When an O atom (bonded to O and Ga of the surface) of adsorbed atomic O on am-InGaZnO4 with a surface OH concentration of 6.9 per nm² (adsorbate coverage of 0.86 per nm²) is calculated with PBEsol ΔSCF on r²SCAN+rVV10 geometries (remark: not checked against measurements; one small patch, and a learned potential made the glass; the surface is metastable, as it has a lower form; a bond of the surface opens; less sure, as electrons probably drifted into a level that the hole pulls down), the O 1s chemical shift referenced to the oxygen atom bonded to 2 H in the free H2O molecule is -3.55 eV.